Simulation summary

Q: What does LDA on r2SCAN+rVV10 geometries give for (0001)-oriented wurtzite AlN between short-circuited nitrogen-terminated HfN(111) electrodes (thickness 8 cation planes, B1-HfN strained in plane to the ferroelectric, atomically sharp interfaces, monodomain) (remark: the same calculation in HSE06 missed its lab check)?
A: The Φn (P pointing away from the interface) is 0.90 eV, the n-type Schottky barrier with polarisation pointing towards the interface is 2.49 eV, the EF − EV at the interface that the polarisation points away from is 3.45 eV and the hole SBH at the interface on the head side of the polarization vector is 1.87 eV.

Q: What does rev-vdW-DF2 give for CoO(acac)* → CoO* + acac* on Co(0001) (acac: acetylacetonate) (remark: the saddle has no imaginary mode on a rigid slab)?
A: The Co–O distance in the transition state, breaking bond is 2.57 Å, the total net Bader charge of the adsorbed species in the TS geometry is -1.68 e and the ZPVE correction to the forward barrier height is -0.08 eV.

Task: estimate the ωB97M(2)//PBE0-D3(BJ) result for the gas-phase reaction WOCl4(C2H4) → WOCl4 + C2H4 (remark: this method missed its lab check; a ligand is only loosely held).
Answer: bond dissociation enthalpy, ΔH_298 27.5 kJ mol⁻¹

Q: What does r2SCAN+rVV10 on r2SCAN geometries give for an additional aluminum atom in the amorphous Na2Si2O5 matrix (EF at midgap) (remark: not checked against measurements; a learned potential made the glass)?
A: The q of the most stable charge state is 3 e.

Q: What does DFT-PBEsol give for anatase TiO2:Ge (7 Ge_Ti per 8 f.u.) (one quasirandom arrangement, vanishing stress tensor, sp. gr. P-42m, ideal anatase crystal axes labeled so that a ≤ b) (remark: the same calculation in PBEsol on the r2SCAN+rVV10 structure missed its lab check)?
A: The ε∞,aa is 4.32, the relative permittivity at optical frequencies for E ∥ b is 4.32 and the electronic (ion-clamped) permittivity along c is 4.38.

Task: estimate the DFT-r2SCAN result for polar orthorhombic (Pca21) Hf0.5Zr0.5O2 ((011) film at -3% biaxial strain, one quasi-random Hf16Zr16O64 cell, single domain, axis 1 the long one and 3 along the polarization as counted from fluorite) (remark: not checked against measurements).
Answer: clamped-film piezoelectric coefficient d33,f along the film normal -0.50 pm/V

Task: estimate the HSE06 on r2SCAN geometries result for a Ga atom (bonded to 4 O; 3.72 Å from the defect) at an O vacancy holding one H (charge +1; as H on metal; the missing O was bonded to 3 Ga; nearest metals Ga at 1.7 Å, Ga at 1.9 Å, Ga at 2.1 Å, Ga at 3.3 Å and Ga at 3.4 Å) in Ga2O3 in the amorphous phase (remark: such values missed their lab check; a learned potential made the glass).
Answer: ⁷¹Ga quadrupolar coupling constant C_Q 31.2 MHz

Task: estimate the r2SCAN+rVV10//rev-vdW-DF2 result for Si3H8(ads) → SiH3SiH2(ads) + SiH3(ads) on NiSi(010) (Ni–Si termination, axis order b < a < c) (remark: the same calculation in rev-vdW-DF2 missed its lab check).
Answer: transition-state energy referenced to the vapour-phase reactant -1.28 eV

Q: What does PBE0-D3(BJ)//ωB97X-D3(BJ) give for the gas-phase ion-pair formation e⁻ + SiH3(OEt) → SiH2(OEt)⁺ + H⁻ + e⁻ (remark: not checked against measurements)?
A: The thermochemical threshold at 0 K is 10.12 eV.

Q: What does ωB97M-V/SMD//B3LYP-D4 give for the first saddle point on the reaction path for V–O bond rupture by HF in water-solvated VO(OH)2-OVO(OH)2 (cluster model for V2O5) (3 further explicit waters, etchant at 1 mol/L, a path on which the metal first binds the new group; at this point: V-F forms)?
A: The WBI of the V–O bond to the leaving group is 0.79, the IAO net charge q(V) of the central atom is 1.50 e, the IAO-derived partial atomic charge on the O being displaced is -0.72 e and the forming-bond V–F Wiberg index is 0.09.

Task: estimate the ωB97M-V//ωB97X-D3(BJ) result for the gas-phase dissociation WOF4(OMe2)⁻ → WOF3(OMe2) + F⁻ (remark: not checked against measurements).
Answer: D(0 K) 3.63 eV

Q: What does scalar-relativistic r2SCAN give for an isolated pair of neutral C and Rb atoms (lowest electronic state found, relative to the separate atoms) (remark: not checked against measurements)?
A: The interaction energy at a separation of 0.9 Å is 72.21 eV, the interaction energy at a separation of 1 Å is 44.67 eV, the interaction energy at a separation of 1.1 Å is 27.76 eV, the interaction energy at a separation of 1.2 Å is 17.43 eV, the interaction energy at a separation of 1.3 Å is 11.10 eV and the interaction energy at a separation of 1.4 Å is 7.142 eV.

Task: estimate the r2SCAN+rVV10//rev-vdW-DF2 result for an overlayer of zirconium adatoms on the ZrSi2(021) slab terminated by Si (bulk axes c < a < b) (in-plane cell area 0.92 nm²) (remark: not checked against measurements; at best metastable in rev-vdW-DF2; lies above a mixture of thinner and denser layers in rev-vdW-DF2; may be too high, as it was run without spin).
Answer: mean formation energy per adsorbate under Zr-rich conditions (μ_Zr of the bulk solid) at 2.2 nm⁻² -0.32 eV

Q: What does dielectric-dependent range-separated hybrid r2SCAN give for Zr on W's site in free-standing monolayer 2H-WTe2 (remark: such values missed their lab check)?
A: The ε(−/2−) − Ev is 1.45 eV, the Ec − ε(−/2−) is 0.45 eV and the (-1/-2) transition level referenced to vacuum is -3.75 eV.

Task: estimate the binary-encounter-Bethe (BEB) theory on Hartree-Fock orbitals with an ωB97M-V threshold result for gaseous CH2=C=O (name: ketene) (remark: not checked against measurements).
Answer: σ_ion (total, electron impact, 10 eV) 0.0319 Å², σ_ion (total, electron impact, 12 eV) 0.295 Å², σ_ion (total, electron impact, 15 eV) 0.657 Å², σ_ion (total, electron impact, 20 eV) 1.45 Å², σ_ion (total, electron impact, 30 eV) 3.09 Å² and σ_ion (total, electron impact, 50 eV) 4.66 Å²

Task: estimate the r2SCAN+rVV10 result for the reaction Si-O + H2 → Si-H + H-O of one molecule with one Si-O bond in organosilicate glass (SiCOH) with CH3/Si = 1 (Si22C22O33H66 model) (in the transition state, for a 1.63 Å bond chosen as representative, where the Si under attack is bound to 3 O and 1 C and the departing O to 2 Si at 133° to the bond) (remark: the glass is a bond-switching model).
Answer: net atomic charge on the attacked Si (Bader) 3.07 e, q_Bader(leaving O) -1.52 e, Bader charge of the molecule's attacking hydrogen -0.59 e and QTAIM charge of the transferred H atom 0.53 e